First-principles data

compound	space group	case	functional	remark	result
Ti$_{2}$IrGa$_{3}$	P6$_{3}$/mmc	no spin	r2SCAN	-	ρ 9.12 g/cm³; cohesive energy per atom 4.74 eV per atom; DOS at E$_{F}$ 1.005 per eV per atom
BeP2	C2/c	-	HSE06	-	calculated electronic band gap 1.6 eV
HoCl2F	C2/c	(100) surface plane	band alignment in G0W0 (on r2SCAN's bands)	4f levels left out	G0W0 ionization potential of the most stable surface 9.99 eV; EA (G0W0, most stable surface) 1.94 eV
AgHg$_{2}$GaSe$_{4}$	I$\bar{4}$2m	(001)-oriented surface	r2SCAN	on (001), C next to Hg, H to Se	ΔE‡_diss(CH$_{4}$*, r²SCAN) 2.57 eV; CH$_{4}$ dissociation barrier starting from the gas-phase molecule at the r2SCAN level 2.496 eV; r2SCAN energy of CH$_{4}$ fragments coadsorbed on neighboring sites 1.10 eV; energy of the CH$_{4}$ dissociation transition state with the r2SCAN functional 2.50 eV
tetragonal rutile SnO$_{2}$	-	interstitial S ($\mathrm{S_{i}}$)	the study of a defect (r2SCAN, against HSE06's band edges)	-	energy of formation of the defect with the Fermi energy at the gap centre, in the growth limit that favours it 2.98 eV; interstitial E$_{f}$ at E$_{F}$ = E$_{g}$/2 (elemental chemical potential) 2.98 eV
AuO	C2/m	(100)-oriented surface	r2SCAN+rVV10	-	valence band maximum below the vacuum level 5.5 eV
CuTi$_{6}$N$_{4}$	R$\bar{3}$m	-	r2SCAN	-	elastic shear modulus 119 GPa; E 299 GPa
Rh$_{2}$BiSb	P$\bar{6}$m2	(20$\bar{2}$1)-oriented surface	PBEsol	-	surface energy per unit area 1.2 J/m^2
Pd$_{6}$AuZn	Fm$\bar{3}$m	-	r2SCAN	-	bulk modulus K 176 GPa
Ag8Cd4PdGe3Te12Se4	Cm	-	r2SCAN+rVV10	-	net magnetic moment μ 0.0 μB per atom
In$_{2}$Se$_{5}$	C2/m	Ca incorporated on the In sublattice (CaIn)	the study of a defect (r2SCAN+rVV10, along one configuration coordinate)	-	defect emission linewidth (FWHM) at T = 300 K 0.27 eV; defect Huang-Rhys factor S 10.4
Cu$_{2}$GeTeSe$_{2}$	Imm2	(010)-oriented surface	r2SCAN+rVV10	-	work function 4.5 eV